Simulation summary

With r²SCAN+D3(BJ)-ATM, we obtain for substitutional bismuth on the selenium site in orthorhombic MgCd₂S₂Se in Imm2 (on 1 of 5 sublattice sites) a total spin magnetic moment of the cell of 1 μB and a maximum spin magnetic moment on a single atom of 0.289 μB.
Calculations on Ba substituting for Rb in RbTlS in R3m (1 in 12) with r²SCAN+D3(BJ) yield a total spin magnetic moment of the cell of 1 μB and a maximum spin magnetic moment on a single atom of 0.073 μB.